{"formula": "ordered Cd0.5Zn0.125Hg0.375Se0.5Te0.5", "sg": "Cm", "xc": "DFT (r2SCAN)", "remark": "doubtful: it includes the strain energy of another functional's geometry", "ΔE_mix vs. R3m CdZnSeTe and R3m CdHgSeTe [meV per atom]": -3.091}